DFT results

Within optB86b-vdW, thortveitite-type In2Si2O7 (-2.4% uniaxial deformation along [010]) is found to have a total energy per atom referenced to zero strain of 2.847 meV atom⁻¹ and a uniaxial stress σ (positive in tension) of -2.978 GPa.

CaAl2Te4 [#125] (under biaxial strain of -0.5% in the (001) plane) was studied in r2SCAN, where its total energy per atom referenced to zero strain equals 0.291 meV atom⁻¹ and its half-trace of the in-plane stress tensor (compression negative) equals -0.294 GPa.

LaPbSbO6 [#149] (under biaxial strain of -1% in the (11-20) plane) was studied in r2SCAN, where its total energy per atom referenced to zero strain equals 1.566 meV atom⁻¹ and its half-trace of the in-plane stress tensor (compression negative) equals -1.691 GPa.

Within MACE-MPA-0 (machine-learned potential), Ba2SrMn2O8 [#166] (under biaxial strain of -0.75% in the (0001) plane) is found to have a total energy per atom referenced to zero strain of 0.589 meV atom⁻¹ and a half-trace of the in-plane stress tensor (compression negative) of -0.831 GPa.

Y2Sc3In2N7 [#160] (under biaxial strain of -4.5% in the (0001) plane) was studied in r2SCAN, where its total energy per atom referenced to zero strain equals 76.27 meV atom⁻¹ and its half-trace of the in-plane stress tensor (compression negative) equals -23.00 GPa.

Within PBEsol, Mg2Zn2SeTe3 [P-4m2] (+1.5% shear strain between [100] and [001]) is found to have a total energy per atom referenced to zero strain of 0.383 meV atom⁻¹ and a shear stress component of 0.284 GPa.

B1 SrO (-2.4% uniaxial deformation along [111], cell otherwise fixed) was studied in r2SCAN, where its total energy per atom referenced to zero strain equals 5.213 meV atom⁻¹ and its uniaxial stress σ (positive in tension) equals -4.065 GPa.

K2NiF4-type Ca2SiO4 [#139] (under biaxial strain of +1% in the (100) plane) was studied in r2SCAN+D4, where its total energy per atom referenced to zero strain equals 2.221 meV atom⁻¹ and its half-trace of the in-plane stress tensor (compression negative) equals 3.331 GPa.

BC8 Si (under biaxial strain of +1% in the (111) plane) was studied in vdW-DF2, where its total energy per atom referenced to zero strain equals 2.107 meV atom⁻¹ and its half-trace of the in-plane stress tensor (compression negative) equals 1.614 GPa.

Within PBEsol, Ga2AlP2As [Cm] (+1.6% uniaxial strain along [100]) is found to have a total energy per atom referenced to zero strain of 2.068 meV atom⁻¹ and a uniaxial stress σ (positive in tension) of 1.974 GPa.

Within PBEsol, Pb2SeTe [#166] (under biaxial strain of +1.5% in the (0001) plane) is found to have a total energy per atom referenced to zero strain of 2.831 meV atom⁻¹ and a half-trace of the in-plane stress tensor (compression negative) of 0.969 GPa.

Within PET-MAD-S 1.6 (machine-learned potential), Sr2CuO3 [#71] (+2% uniaxial deformation along [001]) is found to have a total energy per atom referenced to zero strain of 2.892 meV atom⁻¹ and a uniaxial stress σ (positive in tension) of 3.121 GPa.

Within PBEsol, KHBr2 [R-3m] (-2.4% uniaxial strain along [1-100]) is found to have a total energy per atom referenced to zero strain of 0.232 meV atom⁻¹ and a uniaxial stress σ (positive in tension) of -0.079 GPa.

Within r2SCAN, Al2NP [#26] (under biaxial strain of -1% in the (010) plane) is found to have a total energy per atom referenced to zero strain of 2.430 meV atom⁻¹ and a half-trace of the in-plane stress tensor (compression negative) of -2.596 GPa.

Cu3PSe4 [#215] (under biaxial strain of +1% in the (001) plane) was studied in SevenNet-l3i5 (machine-learned potential), where its total energy per atom referenced to zero strain equals 0.660 meV atom⁻¹ and its half-trace of the in-plane stress tensor (compression negative) equals 0.500 GPa.

RbTaF6 [#225] (+2% uniaxial deformation along [001], cell otherwise fixed) was studied in r2SCAN+D3(BJ)-ATM, where its total energy per atom referenced to zero strain equals 1.110 meV atom⁻¹ and its uniaxial stress σ (positive in tension) equals 0.634 GPa.